Calculated properties

Compound  Space group  System  Method  Remark  Surface energy [J/m^2]
monoclinic Al3Ca2Ir2  C2/m, #12  (100) slab, slab thickness = 9.4 Å  HSE  doubtful: it includes the strain energy of another functional's geometry  1.4
zinc-blende AlAs  F-43m  (110) surface, 16.1 Å film  r²SCAN  -  0.9
HfO2  Pbcn  (001) surface, 10.4 Å film  HSEsol+SOC  doubtful: it includes the strain energy of another functional's geometry  1.7
dittmarite-type H2KNiO5P  -  (100) slab, slab thickness = 8.3 Å  SevenNet-l3i5 (machine-learned potential)  -  0.5